r2SCAN+D3(BJ) predicts that SrBi$_{2}$S$_{4}$ in No. 166 (R$\bar{3}$m ordering, 20% unlike pairs) has a cell volume per atom of 26.0 Å³ per atom. GGA-PBEsol gives CrFeB$_{8}$ in No. 31 (pressurized to 8 GPa) a cell volume per atom of 7.0 Å³ per atom.